{"compound": "Nb2Si (niobium silicide)", "space_group": "#189", "method": "r2SCAN", "interband ε2 (0.5 eV)": 70, "interband ε2 (0.75 eV)": 42, "interband ε2 (1 eV)": 28, "interband ε2 (1.25 eV)": 25, "interband ε2 (1.5 eV)": 30, "interband ε2 (2 eV)": 31}
{"compound": "Y-Ru-Pd compound Y4Ru2Pd", "space_group": "#166", "method": "r2SCAN", "interband ε2 (3 eV)": 10, "interband ε2 (5 eV)": 9.0}
{"compound": "Ba-Cu-In compound Ba4Cu3In", "space_group": "#25", "method": "r2SCAN", "interband ε2 (3 eV)": 7.6, "interband ε2 (5 eV)": 3.3}
{"compound": "YPt6Sb", "space_group": "P4/mmm", "method": "r2SCAN", "interband ε2 (3 eV)": 18, "interband ε2 (5 eV)": 9.5}
{"compound": "Ni2S (nickel sulfide)", "space_group": "#36", "method": "r2SCAN", "interband ε2 (0.5 eV)": 50, "interband ε2 (0.75 eV)": 32, "interband ε2 (1 eV)": 27, "interband ε2 (1.25 eV)": 21, "interband ε2 (1.5 eV)": 16, "interband ε2 (2 eV)": 17}
{"compound": "Zr-Ir-Ga compound Zr6IrGa2", "space_group": "#189", "method": "r2SCAN", "interband ε2 (3 eV)": 14, "interband ε2 (5 eV)": 10}
{"compound": "W2B", "space_group": "I4/mcm", "method": "r2SCAN", "interband ε2 (3 eV)": 18, "interband ε2 (5 eV)": 14}
{"compound": "Ca2MgNi4P3", "space_group": "P-4m2", "method": "r2SCAN", "interband ε2 (3 eV)": 9.0, "interband ε2 (5 eV)": 6.4}
{"compound": "La4RhGe (lanthanum rhodium germanide)", "space_group": "#15", "method": "r2SCAN", "interband ε2 (0.5 eV)": 69, "interband ε2 (0.75 eV)": 52, "interband ε2 (1 eV)": 38, "interband ε2 (1.25 eV)": 28, "interband ε2 (1.5 eV)": 25, "interband ε2 (2 eV)": 21}
{"compound": "Pd7AuTe2 (palladium gold telluride)", "space_group": "#139", "method": "r2SCAN", "interband ε2 (3 eV)": 10, "interband ε2 (5 eV)": 4.2}
{"compound": "FrGaP (francium gallium phosphide)", "space_group": "#71", "method": "r2SCAN+rVV10", "interband ε2 (0.5 eV)": 0.00, "interband ε2 (0.75 eV)": 0.87, "interband ε2 (1 eV)": 3.0, "interband ε2 (1.25 eV)": 3.4, "interband ε2 (1.5 eV)": 3.6, "interband ε2 (2 eV)": 2.3}
{"compound": "BaPt3Ge2 (barium platinum germanide)", "space_group": "#12", "method": "r2SCAN", "interband ε2 (3 eV)": 9.8, "interband ε2 (5 eV)": 6.5}
{"compound": "Hg4TeSe2S", "space_group": "#121", "method": "r2SCAN+rVV10", "interband ε2 (3 eV)": 6.9, "interband ε2 (5 eV)": 7.4}
{"compound": "Ta-Nb-Ir compound TaNb3Ir4", "space_group": "#51", "method": "r2SCAN", "interband ε2 (3 eV)": 24, "interband ε2 (5 eV)": 14}
{"compound": "Sc-Ni-Cu-Zn compound Sc3NiCu2Zn3", "space_group": "#189", "method": "r2SCAN", "interband ε2 (3 eV)": 9.6, "interband ε2 (5 eV)": 7.6}
{"compound": "Sr2PdPt3Al4", "space_group": "P-4m2", "method": "r2SCAN", "interband ε2 (0.5 eV)": 97, "interband ε2 (0.75 eV)": 51, "interband ε2 (1 eV)": 37, "interband ε2 (1.25 eV)": 29, "interband ε2 (1.5 eV)": 19, "interband ε2 (2 eV)": 13}